Calculated properties

| compound | symmetry | case | functional | result |
|---|---|---|---|---|
| β-AlPt(110) | - | 4.3-Å-thick slab | PBEsol | specific surface energy 1.3 J m⁻² |
| hexagonal Al3Ni2Sc | P63/mmc | copper at the nickel position, 1 out of 16 | r2SCAN | substitution energy 0.9 eV |
| rhombohedral GaZnIrSr | R3m | neutral iridium vacancy, supercell of 32 atoms | GAM | N(E) within ~0.4 eV of EF 0.527 states/eV per atom |
| hexagonal BiSnPt2(11-20) | P-6m2 | 10.6-Å-thick slab | r2SCAN | average nearest-neighbor distance 2.712 Å; z_max − z_min of the slab's atomic positions 8.794 Å; minimum distance between any two atoms 2.641 Å |
| NbRuRhPt | Pmmm | neutral Rh vacancy, 32-atom cell | r2SCAN+SOC | N(E) within ~0.4 eV of EF 0.625 states/eV per atom |
| Mg4RhCu | I422 | - | r2SCAN | lattice parameter along the a axis 6.304 Å; length of lattice vector c 5.396 Å; mass per unit volume 4.084 g/cm3; average nearest-neighbor distance 2.688 Å; minimum distance between any two atoms 2.688 Å |
| cubic Co4NbSc | F-43m | zinc at the cobalt position, 1 out of 16 | r2SCAN+rVV10 | N(E) within ~0.4 eV of EF 1.188 states/eV per atom |
| triclinic Ni4Ti5P4 | P-1 | neutral titanium vacancy (4-fold site), supercell of 26 atoms | BEEF-vdW | N(E) within ~0.4 eV of EF 0.763 states/eV per atom |
| tetragonal Au3RhHf2 | P4mm | - | HISS | N(E) within ~0.2 eV of EF 0.313 states/eV per atom |
| monoclinic NiPdHf2Si4 | Pm | neutral palladium-on-silicon antisite (site 3 of 4), vs. pure elements, 32 atoms/cell | PBEsol | E_f 0.4 eV |
| hexagonal Hf4SbAs2P(11-20) | P-6m2 | 7.5-Å-thick slab | r2SCAN+rVV10 | N(E) within ~0.2 eV of EF 0.529 states/eV per atom |
| Heusler Ni2LiGe | - | manganese at the nickel position, 1 out of 16 | PBEsol | substitution energy 0.9 eV |